DFT results

Compound  Case  Functional  Remark  d$_{TS}$(H–O) of the bond formed in the reaction [angstrom]  d$_{TS}$(Hf–N) of the bond formed in the reaction [angstrom]  d$_{TS}$(N–H) of the bond cleaved in the reaction [angstrom]  Lower bound on the magnitude of the imaginary vibrational frequency at the transition state [cm^-1]
a-Si$_2$N$_2$O with NH$_2$, OH and NH surface densities of 1.7, 3.4 and 3.4 nm⁻²  reaction N-H* + Hf(MeCp)2Me(OMe) → N-Hf(MeCp)2Me* + MeOH (Hf(MeCp)2Me(OMe) = methoxo(methyl)bis(methylcyclopentadienyl)hafnium), surface cell area 1.18 nm²  r2SCAN+rVV10  one patch of a glass that a learned potential made; the slab has a lower form  1.17  2.35  1.30  586